Computed values

| Compound | Space group | Case | Method | Electronic DOS in a window of about ±0.4 eV centered on the Fermi energy [states/eV per atom] |
|---|---|---|---|---|
| Hf3Rh2PdGaAl2 | Cm | Co substituting for Rh, 1 in 6 | HSE | 0.262 |